revTPSS predicts that MgHf2Au3 (space group P4/mmm) (at p = 10 GPa) has an electronic DOS in a window of about ±0.2 eV centered on the Fermi energy of 0.685 states/eV per atom. r²SCAN predicts that MoIn4 (space group Im-3m) has an electronic DOS in a window of about ±0.2 eV centered on the Fermi energy of 0.076 states/eV per atom. r²SCAN predicts that BaN2 (space group C2/c) has an electronic DOS in a window of about ±0.2 eV centered on the Fermi energy of 0.473 states/eV per atom. r²SCAN predicts that LuAu2AgGa2 (space group P-3m1) has an electronic DOS in a window of about ±0.2 eV centered on the Fermi energy of 0.384 states/eV per atom, a direction-averaged ωp of 6.503 eV, a ħω_p,ab of 6.382 eV, a c-axis Drude plasma frequency of 6.738 eV, a direction-averaged ρλ of 10.60 10⁻¹⁶ Ω m² and a ρλ perpendicular to the c-axis of 10.66 10⁻¹⁶ Ω m². r2SCAN+rVV10 gives CaYSeS (space group R3m) (+1.2% shear strain between [0001] and [1-100]) an electronic DOS in a window of about ±0.2 eV centered on the Fermi energy of 0.343 states/eV per atom, an average vF of 6.375 10⁵ m/s, a strain energy Es of 0.676 meV/atom and a shearing stress (τ) of 0.787 GPa. GGA-PBEsol gives VMoN2 (space group Pnnm) an electronic DOS in a window of about ±0.2 eV centered on the Fermi energy of 0.476 states/eV per atom, a GH of 233.0 GPa, an E_Hill of 576.9 GPa, a ν_VRH of 0.238, a longitudinal acoustic velocity (polycrystalline average) of 9.235 km s⁻¹ and a vt (polycrystal) of 5.415 km s⁻¹. r2SCAN+SOC gives AlTiPt6 (space group P4/mmm) (at the lattice parameters of MgTiPt6) an electronic DOS in a window of about ±0.2 eV centered on the Fermi energy of 0.483 states/eV per atom. r²SCAN predicts that EuPdGe3 (space group I4mm) (on the lattice of EuNiGe3) has an electronic DOS in a window of about ±0.2 eV centered on the Fermi energy of 0.458 states/eV per atom, a spin polarisation of the electronic states near the Fermi level of 29.95 % and a maximum site-projected spin moment of 6.807 Bohr magnetons.